## model SiOCH: methylated a-SiO2, 2.8 Si-CH3 nm⁻², 1.4 OH nm⁻², full inhibitor layer of trimethoxy(propyl)silane (bound by Si(nPr)(OMe)3 + H* → SiC5H13O2* + CH4O), 1.45 nm² cell, 0.7 molecules per nm²
r2SCAN+rVV10 results
remark: another form might fill its gaps; one patch of a glass that a learned potential made; the slab may have a lower form; this layer may not form
mean Si–O bond distance between adsorbate and surface: 1.63 Å
average Bader charge on each molecule's largest adsorbed fragment: 0.86 e
change in surface dipole moment per simulation cell from the uninhibited surface (positive when its positive end faces outward): 0.14 e Å